According to PBE, neutral Mo_Nb (site 2 of 2) in NbMoN₂ in #156 (32-atom supercell, referenced to the pure elements) has an E_form of 1.11 eV. According to PBE+D3, S_Se (next to 1 In and 2 Sb) in InSb₃Se₂Te₄ in #1 (1/6 substitution) (remark: doubtful) has a theoretical E_LUMO − E_HOMO of 0.082 eV. According to MACE-MPA-0 (machine-learned potential), MgZn₅O₆ in #157 has a V/N of 12.4 Å³ per atom. According to vdW-DF-C09, a free-standing 2D crystal of GeBi₂SeTe₃ in #160 (2L) (remark: doubtful) has a work function of 4.35 eV.